Relaxed structures from a DFT study of Zn on Al's site near the interface of amorphous Al2O3 on amorphous In3GaZn2O8

They can include metastable forms and reference structures, such as a clean host or a free molecule. Learned potentials proposed many of the starting structures, and made any amorphous part.

A periodic cell (Al103Ga20In60O316Zn41, net moment 1 μB), relaxed in HSE06:
540
Lattice="11 11 0 -11 11 0 0 0 26.1985" pbc="T T T"
O -3.458 9.458 0.247
O 0.333 10.037 0.203
O 0.326 21.069 0.207
O 7.532 9.454 0.251
In -2.755 3.52 0.397
In -2.725 14.514 0.352
In 2.587 3.752 0.637
O -5.477 7.185 0.617
O 5.551 7.157 0.61
In 2.584 14.743 0.666
Zn -4.085 11.218 0.786
Zn 6.922 11.212 0.816
Zn -7.417 11.341 0.75
Zn 3.611 11.332 0.787
O -1.748 5.162 1.022
Ga -5.258 5.304 1.048
O -1.763 16.169 1.025
Ga -5.251 16.274 1.037
In 3.487 7.454 1.103
O 1.332 7.697 1.143
In -1.609 9.08 1.072
O -5.019 14.198 1.126
O 6.002 14.185 1.144
In 3.453 18.465 1.095
O 1.297 18.711 1.14
In -1.624 20.089 1.087
O 3.873 5.214 1.413
In 0.113 6.001 1.405
O 3.872 16.216 1.422
In 0.095 17.004 1.415
Zn 0.062 2.422 1.603
Zn 0.062 13.404 1.609
O -1.808 2.264 1.72
O -7.738 9.678 1.74
O -1.811 13.257 1.695
O 3.282 9.66 1.758
Zn 1.342 9.696 1.948
O -7.707 13.032 1.908
O 3.313 13.028 1.936
Zn -9.674 9.713 1.951
O 1.055 3.986 2.261
O 1.053 14.962 2.279
O -1.517 7.483 2.403
O -5.14 11.117 2.421
O -1.555 18.489 2.412
O 5.861 11.137 2.452
O -2.126 10.484 2.58
O 8.854 10.501 2.587
O -10.135 11.806 2.578
O 0.875 11.784 2.567
O -4.454 5.671 2.749
Zn -2.512 5.721 2.722
Zn -2.543 16.718 2.719
In -5.636 13.116 2.754
In 5.37 13.14 2.791
O -4.482 16.652 2.76
O -7.096 7.268 3.145
O 3.937 7.256 3.161
Zn 4.151 5.152 3.416
Zn 4.12 16.18 3.425
Ga -0.658 11.078 3.499
Ga 10.33 11.097 3.496
Ga -8.646 12.543 3.481
Ga 2.352 12.524 3.484
Zn -2.123 13.704 3.525
Zn -2.117 2.707 3.552
O 0.593 6.5 3.618
In -6.738 9.442 3.569
O 0.271 9.435 3.644
In 4.265 9.433 3.598
O 0.557 17.494 3.609
O 0.244 20.443 3.634
O -3.832 12.948 3.939
O -1.544 4.491 4.03
O 7.167 12.966 3.973
O -1.564 15.488 4.018
Ga -0.773 7.731 4.112
In -3.736 10.699 4.144
Ga -0.81 18.729 4.118
O -4.863 8.933 4.194
O 6.143 8.931 4.205
In 7.262 10.701 4.177
O -6.262 14.475 4.169
O 4.741 14.521 4.201
In 0.665 4.436 4.307
Zn 2.341 7.086 4.308
O -7.477 11.341 4.286
O 3.506 11.321 4.315
In 0.645 15.424 4.314
Zn 2.3 18.101 4.281
O -0.973 1.464 4.634
In -4.547 6.903 4.569
In 6.424 6.901 4.587
O -0.953 12.475 4.604
O 2.693 5.251 4.834
O 2.658 16.269 4.835
O 1.77 2.576 4.898
O 1.778 13.571 4.89
O -2.443 7.148 4.996
O -2.469 18.134 5.013
O -8.072 8.698 5.218
O 2.96 8.672 5.262
Zn 1.211 9.482 5.395
Zn 1.17 20.493 5.387
O -2.186 10.177 5.594
O 8.801 10.169 5.638
In -4.696 13.874 5.605
In 6.32 13.882 5.643
O -4.119 4.997 5.687
O -4.158 15.985 5.679
O -0.152 8.105 5.902
O -0.174 19.102 5.892
Zn -6.676 11.513 6.038
O -4.659 11.508 5.986
O 6.347 11.493 6.014
In -2.051 15.987 6.045
In -2.021 4.974 6.064
Zn 4.328 11.495 6.064
O -5.822 6.93 6.234
In 3.135 14.877 6.204
In 3.097 3.891 6.252
O 0.129 4.87 6.285
O 5.2 6.957 6.303
O 0.094 15.849 6.285
In 9.157 12.047 6.515
In -1.834 12.051 6.473
Zn 1.18 12.585 6.535
Zn 1.156 1.608 6.553
O -6.496 13.397 6.62
O 4.52 13.383 6.618
O -2.881 13.94 6.735
O -2.887 2.956 6.787
In -2.112 8.411 6.82
O 1.183 10.649 6.883
O -9.839 10.665 6.876
In -2.137 19.405 6.864
Zn 0.383 6.584 7.072
In -7.116 8.226 7.082
Zn 0.36 17.572 7.051
In 3.905 8.247 7.165
Zn -5.134 5.478 7.305
Zn -5.13 16.466 7.326
O -0.41 2.071 7.508
O -0.386 12.987 7.522
O -1.648 6.424 7.64
O -6.65 10.255 7.58
O 4.323 10.279 7.624
O -1.665 17.413 7.636
O 2.13 13.841 7.747
O 2.112 2.843 7.795
O 1.787 18.754 7.845
O 1.781 7.759 7.908
O -3.809 8.773 7.964
In -4.552 10.775 7.987
In 6.45 10.764 8.025
O 4.158 4.726 8.081
O 7.194 8.758 8.057
O 4.182 15.718 8.071
Ga 0.931 9.472 8.24
Ga 0.924 20.462 8.216
O -2.64 11.553 8.39
O 8.374 11.568 8.437
In -6.999 13.527 8.709
In 4.014 13.555 8.706
O -0.823 9.158 8.814
In -3.203 13.775 8.832
O -0.814 20.114 8.78
O -5.042 12.711 8.94
O 5.975 12.742 8.93
In 7.794 13.786 8.89
O -4.182 15.791 8.923
O -4.192 4.894 8.954
In 0.387 14.023 9.098
In 0.344 3.018 9.152
O -6.585 7.967 9.163
Zn -2.388 16.595 9.242
Zn -2.338 5.596 9.253
O 4.39 8.024 9.271
O -1.542 14.849 9.682
O -1.581 3.853 9.759
In -4.448 8.09 9.81
O -9.168 9.615 9.823
In -7.04 10.042 9.783
Zn 2.227 18.501 9.793
Zn 2.206 7.515 9.867
O 1.813 9.661 9.857
In 3.948 10.097 9.872
O -7.686 11.99 9.911
In 4.742 5.272 10.036
In 6.564 8.196 9.979
O 3.292 12.066 9.967
In 4.82 16.24 10.044
O 6.052 10.24 10.195
In -1.719 11.093 10.175
In 9.285 11.112 10.226
O -0.07 1.278 10.325
O -4.947 10.086 10.291
Ga -0.873 19.05 10.338
O -2.531 7.193 10.415
Ga -0.897 8.084 10.371
O -0.129 12.344 10.376
O 1.824 14.779 10.386
O -2.513 18.181 10.426
O 1.708 3.849 10.463
Zn -9.404 11.459 10.649
O 0.504 17.913 10.637
O 0.461 6.938 10.705
Zn 1.54 11.476 10.667
O -6.481 14.31 10.711
O 4.624 14.285 10.701
Zn 5.955 12.596 10.924
O -3.025 12.696 10.86
O 7.98 12.691 10.927
Zn -5.048 12.814 10.924
O 3.189 17.34 11.023
O 3.143 6.342 11.089
O 5.982 6.489 11.158
O -5.019 6.562 11.221
O -1.198 9.538 11.541
O -1.181 20.511 11.514
Ga 2.901 2.943 11.62
Ga 3.005 13.841 11.574
In -1.727 13.953 11.827
In 1.418 16.338 11.84
In -1.842 2.947 12.04
In 1.29 5.39 11.979
O -7.303 9.502 11.959
O 3.687 9.562 12.039
Zn -3.136 6.365 12.173
Zn -3.142 17.345 12.154
In -6.589 7.467 12.318
In 4.462 7.505 12.286
O -8.873 12.404 12.303
O 2.116 12.386 12.298
O -0.137 15.019 12.403
Zn -5.439 10.358 12.458
O -0.193 3.955 12.583
O 6.215 8.606 12.638
O -5.606 12.228 12.628
O -3.027 15.48 12.601
O 5.33 12.286 12.713
O -2.991 4.578 12.792
Zn 5.451 10.38 12.839
O 2.972 15.196 12.826
O 2.829 4.227 12.921
O -4.861 8.578 12.857
O -0.948 1.347 13.319
Ga -1.109 8.96 13.33
O -0.964 12.457 13.334
Ga -1.121 19.978 13.299
O -2.358 7.597 13.474
O -2.344 18.585 13.486
Ga 0.866 1.494 13.61
In -8.582 9.464 13.587
Ga 0.862 12.469 13.595
In 2.422 9.418 13.685
O 0.588 19.401 13.749
O 0.578 8.398 13.794
O 3.425 7.529 14.011
O 0.881 16.69 13.996
O 3.345 18.588 14.029
O 0.675 5.741 14.114
Al -0.038 15.227 14.129
Ga -5.12 13.02 14.191
Ga 5.937 13.102 14.219
O -5.303 14.875 14.154
Al -0.111 4.213 14.331
Al -3.474 15.166 14.281
Zn 3.892 4.497 14.401
O 7.751 13.387 14.414
O 5.752 14.943 14.408
Zn 3.873 15.433 14.414
Al -3.345 4.238 14.501
O -4.79 10.371 14.497
O -9.629 10.958 14.539
In 7.081 8.503 14.559
O 1.348 10.987 14.564
O -3.328 13.361 14.576
In -3.814 8.518 14.662
O 6.319 10.441 14.676
O 1.012 13.936 14.688
O 0.937 2.871 14.808
O -1.764 9.909 14.778
O 9.417 9.934 14.825
Al 0.712 18.093 14.947
O -1.555 15.471 14.992
Al 0.601 7.159 15.095
In -1.828 12.075 15.24
In 9.192 12.094 15.248
O -1.589 4.248 15.333
O -3.729 16.665 15.338
O -3.663 5.77 15.503
O 3.052 9.396 15.728
O -7.808 9.511 15.7
O -6.026 12.588 15.727
O 4.062 5.768 15.934
Al -7.371 7.639 15.869
Al 3.632 7.638 15.855
O -5.423 7.709 15.949
O 5.614 7.681 15.917
Zn -6.129 10.68 15.918
O 5.27 12.591 15.932
O 4.024 16.801 15.912
Al -2.05 16.908 15.944
O -0.834 18.219 15.864
O -0.849 7.47 16.048
O 1.918 6.897 16.21
O 1.901 17.933 16.21
O 2.989 3.552 16.32
Al -9.212 10.531 16.251
Al 1.839 10.578 16.274
Al 6.151 11.071 16.286
O 3.037 14.563 16.265
Al -1.265 19.941 16.288
Al 5.787 5.844 16.413
Al -5.262 5.855 16.414
Al -2.277 6.508 16.44
Al 1.269 13.674 16.443
Al -1.429 9.371 16.523
Al 1.246 2.649 16.584
O 8.051 8.496 16.599
O -0.521 13.088 16.612
Al 2.365 5.215 16.693
O -2.983 8.264 16.707
Al 2.369 16.224 16.704
O -0.585 2.038 16.773
O 7.828 11.43 16.775
O 0.301 9.854 16.943
O -8.904 12.122 16.859
O 2.116 12.201 16.876
Al -6.486 13.835 16.906
O 0.291 20.683 16.901
O 0.641 4.365 17
O -2.396 10.92 16.997
Al 4.547 13.875 16.962
O 0.675 15.325 17.033
Al -1.247 3.699 17.191
O -5.233 15.117 17.184
O 5.703 15.208 17.266
O 5.492 9.863 17.389
Al -1.188 14.515 17.384
Al 6.515 8.286 17.468
O -5.593 9.799 17.524
O -2.155 16.042 17.495
Al -4.597 8.298 17.558
O -2.129 5.276 17.711
O -2.925 13.676 17.723
O 8.029 13.948 17.763
O -7.207 7.733 17.889
O 3.837 7.778 17.853
O -4.404 17.444 17.931
O -4.444 6.433 17.999
Al -3.71 15.238 18.088
Al -3.769 4.474 18.153
O -8.443 10.23 18.212
O 2.6 10.311 18.215
Al 4.076 9.428 18.333
Al -2.962 12.003 18.288
Al 7.911 12.292 18.311
O 2.518 5.336 18.444
O -6.757 12.983 18.405
Al -6.977 9.359 18.467
O 4.208 13.072 18.469
O 2.533 16.306 18.459
O 1.447 2.595 18.709
Al 0.833 9.675 18.658
Al -8.443 12.127 18.691
Al 2.556 12.173 18.723
Al 0.807 20.618 18.659
Al 2.678 6.996 18.932
O 1.428 13.587 18.868
Al 1.057 4.404 19.036
Al 2.665 17.949 18.991
O -0.781 3.549 19.093
O 6.47 11.663 19.149
Al 1.097 15.374 19.089
O 1.319 8.062 19.164
O 6.803 8.563 19.227
O -0.874 9.136 19.235
O -4.45 11.554 19.157
O -0.816 14.483 19.173
O 1.292 19.003 19.17
O -4.217 8.54 19.297
O 9.305 11.925 19.338
O -0.876 20.11 19.258
Al -0.135 1.891 19.422
O 0.041 5.817 19.434
O 0.014 16.753 19.44
O -10.238 11.228 19.507
O -1.657 11.924 19.497
O 0.796 11.222 19.6
Al -0.107 12.863 19.601
Al -3.821 17.812 19.625
Al -3.824 6.821 19.738
O -3.517 15.688 19.811
O -3.561 4.779 19.898
Al -1.578 5.083 19.855
Al -0.355 7.488 19.895
Al -5.872 12.523 19.903
Al -1.594 16.03 19.939
Al -0.377 18.444 19.9
O -2.101 6.853 20.02
Al 5.077 12.584 19.973
O -2.112 17.793 19.985
O 4.517 9.397 20.125
O -6.504 9.355 20.211
Al 9.453 10.396 20.23
Al -4.613 10.011 20.3
Al 6.362 10.025 20.255
Al -1.512 10.362 20.303
O -7.626 11.883 20.354
O 3.355 11.924 20.408
O 3.417 6.808 20.523
O 3.398 17.802 20.582
O 5.924 6.4 20.832
O 1.81 4.328 20.861
O -5.106 6.422 20.922
O -5.107 13.851 20.925
O 1.815 15.344 20.925
O 7.949 10.238 21.04
O 5.885 13.867 20.996
O -3.023 10.175 21.096
O 0.436 1.935 21.186
Al -6.204 7.796 21.348
Al 4.813 7.787 21.27
O 0.439 12.907 21.331
Al -4.887 15.652 21.286
Al 6.109 15.663 21.346
Al -10.085 11.226 21.415
O -5.421 11.39 21.369
O 5.564 11.394 21.372
O -8.954 9.865 21.537
Al -7.232 10.517 21.48
Al 3.798 10.525 21.471
Al 0.954 11.192 21.488
O -1.203 4.676 21.568
Al 2.916 5.511 21.597
O 0.125 7.474 21.61
O 2.094 9.847 21.576
O -1.194 15.639 21.624
O 0.113 18.448 21.611
O 10.381 10.439 21.709
Al 2.911 16.524 21.683
O -0.574 10.383 21.762
O 6.142 8.808 21.947
Al 1.334 3.119 22.045
O -4.87 8.815 22.026
Al 1.367 14.118 22.109
O 4.338 4.592 22.176
Al -4.521 12.73 22.264
Al 6.494 12.699 22.313
O 4.323 15.593 22.252
Al 1.689 8.158 22.38
Al 1.656 19.183 22.388
Al 0.066 5.777 22.462
Al 0.074 16.773 22.516
O 3.607 8.24 22.578
O -7.433 8.298 22.608
Al 7.522 9.604 22.625
Al -3.46 9.568 22.679
O -2.861 13.287 22.694
O 8.151 13.317 22.688
O -3.846 4.87 22.849
O 1.845 6.296 22.759
O -3.846 15.848 22.805
O 1.838 17.338 22.818
Al -2.185 4.142 22.954
O -8.274 13.443 22.982
O 2.735 13.412 23.039
Al -2.207 15.084 22.971
O 0.573 4.043 23.294
O 3.972 10.925 23.292
O -7.042 10.953 23.273
O 0.62 15.072 23.338
O -10.024 11.458 23.399
O -2.06 19.928 23.447
Al -0.59 21.028 23.403
O -2.04 8.891 23.489
Al -0.562 9.974 23.451
O 6.996 11.095 23.547
O 0.999 11.396 23.468
Al -6.885 14.418 23.488
Al 4.12 14.393 23.536
O -3.971 11.082 23.591
O -1.231 5.887 23.723
O -5.444 13.393 23.662
O 5.566 13.388 23.703
O -1.218 16.922 23.744
Al -8.39 11.884 23.848
O 0.731 8.781 23.866
Al 2.634 11.845 23.897
O 0.7 19.84 23.854
O 4.976 6.414 24.096
O -6.028 6.472 24.096
Al -4.49 5.775 24.244
Al -6.909 7.928 24.228
Al 4.115 7.884 24.206
Al -2.539 12.416 24.233
Al -4.471 16.754 24.218
Al -5.618 10.819 24.33
Al 5.397 10.793 24.341
Al 8.541 12.551 24.257
Al -1.787 7.366 24.418
Al -1.793 18.409 24.392
O -1.681 3.373 24.596
O -1.2 11.299 24.567
O 9.805 11.336 24.552
O -1.672 14.384 24.595
O -3.485 7.125 24.846
O -5.67 9.124 24.83
O 5.351 9.088 24.805
O -3.483 18.119 24.818
Al 0.06 3.825 24.941
Al 0.06 14.823 24.963
Al 0.504 0.595 25.34
O -7.012 14.391 25.275
O 3.996 14.373 25.32
O 2.798 8.023 25.353
Al 0.511 11.581 25.356
O 2.763 19.055 25.357
O -8.679 11.603 25.521
O -4.426 4.643 25.603
Al 0.997 8.38 25.622
O 2.335 11.597 25.573
O -3.566 12.784 25.641
O 7.448 12.791 25.647
Al -5.333 13.593 25.573
Al 5.671 13.561 25.601
O -4.413 15.607 25.567
Al 0.963 19.419 25.619
O 0.427 2.311 25.843
O -0.764 7.745 25.796
Al -4.503 8.219 25.816
Al 6.512 8.201 25.808
O 5.181 11.741 25.835
O -5.839 11.772 25.816
O 0.43 13.3 25.849
O -0.792 18.793 25.785
O 1.012 4.915 25.953
O 1.007 15.909 25.987
